First-principles data

[hybrid DFT (HSE06)] Ir₄Rh(110) (I4/m), t_film = 4.3 Å: density of electronic states g(E) within roughly 0.2 eV on either side of the Fermi level = 1.126 states/eV per atom
[DFT (LDA)] MgRh₂In (Fm3̄m): density of electronic states g(E) within roughly 0.4 eV on either side of the Fermi level = 0.378 states/eV per atom
[DFT (PBEsol)] BaPdGe (P213): volume = 25.5 Å3/atom
[DFT (LDA)] CrAg₈(001) (I4/mmm), t_film = 8.1 Å (remark: doubtful): density of electronic states g(E) within roughly 0.2 eV on either side of the Fermi level = 0.358 states/eV per atom, spin polarization near the Fermi level = 6.96 %
[hybrid DFT (HSE06)] Cu7Al (R-3m), (11-20) surface, 6.4 Å film: density of electronic states g(E) within roughly 0.2 eV on either side of the Fermi level = 0.202 states/eV per atom
[hybrid DFT (HSE06)] Ag₅Cu₄(010) (Fmmm), t_film = 6.1 Å: calculated band gap = 0.00 eV
[r2SCAN+SOC] Y₅TeSe₅(100) (C2/m), t_film = 12.2 Å: density of electronic states g(E) within roughly 0.2 eV on either side of the Fermi level = 0.398 states/eV per atom
[DSH] Sr₂CuB₂O₆ (P2₁/c), neutral Cu on the Sr site, calculated in a cell of 44 atoms (remark: doubtful): calculated largest gap near EF = 6.169 eV